DFT results

crystal  functional  remark  thermochemical threshold energy at 0 K [eV]
reaction IrFCl2(g) + e⁻ → IrCl2⁺(g) + F⁻(g) + e⁻  r2SCAN-D4//ωB97X-D3(BJ)  not checked against measurements  9.89